Simulation summary

Task: estimate the r²SCAN+rVV10 result for Cu_4 cluster on α-cristobalite SiO$_{2}$(101) with 4.9 single silanols per nm² (lowest total energy among the structures sampled, no cluster-surface reaction) (remark: this method missed its lab check; may include a change of the surface itself; the flat form isn't level).
Answer: adatom detachment energy (one atom, final state an isolated adatom) 2.06 eV

Q: What does r²SCAN+rVV10 give for Cu_4 on Si(111) terminated with 1 ML CH$_{3}$, counted as one CH$_{3}$ per top Si atom (lowest total energy among the structures sampled, no cluster-surface reaction) (remark: this method missed its lab check; an atom lies within the surface; may include a change of the surface itself; includes the cost of raising sunken adatoms to the surface)?
A: The adatom detachment energy (one atom, final state an isolated adatom) is 0.56 eV.

Task: estimate the DFT (PBEsol) result for a 3-atom zinc nucleus on clean TiN(111) (Ti-terminated) (lowest total energy among the structures sampled, no cluster-surface reaction) (remark: the same calculation in r2SCAN+rVV10 missed its lab check; the program warned about an electronic state; the slab's magnetism may be an artefact).
Answer: adatom detachment energy (one atom, final state an isolated adatom) 0.22 eV

Task: estimate the DFT (PBEsol) result for a 4-atom Fe cluster on monolayer MoS2 (lowest form found, unreacted with the surface) (remark: the same calculation in r2SCAN+rVV10 missed its lab check; rests on an intact structure that is metastable against reacting with the surface).
Answer: adatom detachment energy (one atom, final state an isolated adatom) 1.64 eV and dissociation energy into adsorbed 2-atom and 2-atom clusters 1.72 eV

Task: estimate the r²SCAN+rVV10 result for Ag_6 cluster on the bare buckled-dimer Ge(100) surface in its p(2×2) cell (lowest total energy among the structures sampled, no cluster-surface reaction) (remark: this method missed its lab check; may include a change of the surface itself; an atom lies within the surface).
Answer: adatom detachment energy (one atom, final state an isolated adatom) 0.47 eV